When Pt3MgCaO8 in #160 is calculated with DFT (LDA), the formation energy is -1.64 eV per atom.
We ran DFT-PBE on MoW2 in #69 (+1.5% uniaxial deformation along [100]) and found that its a is 3.224 Å, its lattice parameter b is 4.487 Å, its c lattice constant is 13.40 Å, its density ρ is 15.88 g/cm^3, its mean nearest-neighbor separation is 2.752 Å and its shortest W–X distance (X in the first shell) is 2.752 Å.
We ran DFT-PBEsol on In2NSb in #156 and found that its formation energy is 0.16 eV per atom.
When PtSnS4 in #74 is calculated with DFT-PBE, the CBM effective mass is 0.45 m₀.
When Ru2TaPt in #225 is calculated with AM05+SOC, the density of states within about 0.2 eV of the Fermi energy is 1.370 states/eV per atom and the mean Fermi velocity ⟨v_F⟩ is 2.529 10⁵ m/s.
When AgMo in #65 is calculated with DFT-PBEsol, the formation energy is 0.48 eV per atom.
When Cd3BiNAs2 in P-6m2 (at 4.5 GPa) is calculated with CHGNet 0.3.0 (machine-learned potential), the volume per atom is 25.2 Å³/atom.
We ran DFT-PBE on AgGdS2 in #160 ((0001) in-plane biaxial strain of -2.4%) and found that its strain along the (0001) plane normal is 3.496 %.
When Ti7HfSi8 in #47 is calculated with DFT (LDA), the formation energy is -0.61 eV per atom.
When PdPtRb4C4 in #164 ((0001) in-plane biaxial strain of +1.5%) is calculated with PET-MAD-S 1.6 (machine-learned potential), the strain-induced change in total energy is 2.257 meV/atom and the mean in-plane normal stress in the tension-positive convention is 0.887 GPa.
When SiO2 in #5 (sheared by +2.4% between the [100] and [010] axes) is calculated with non-SCC DFTB (tight binding), the strain-induced change in total energy is 0.199 meV/atom and the τ_shear is 0.210 GPa.
We ran DFT (LDA) on GeSi5 in #156 and found that its modulus of rigidity (Hill average) is 64.43 GPa, its Hill-averaged Young's modulus is 157.1 GPa, its single-crystal elastic constant C11 is 187.1 GPa, its single-crystal elastic constant C12 is 51.32 GPa and its single-crystal elastic constant C13 is 41.41 GPa.